Calculated properties

SiCl$_4$ adsorbed at 5.7 Cl nm⁻² precoverage on the Ni-terminated δ-Ni$_2$Si(100) surface (axes b<a<c), surface cell area 1.05 nm² by rev-vdW-DF2 (remark: this method missed its lab check on clean surfaces) => adsorption energy E$_{ads}$ (negative = bound) -0.68 eV, weakening of adsorption relative to the clean surface (positive if weaker) 0.27 eV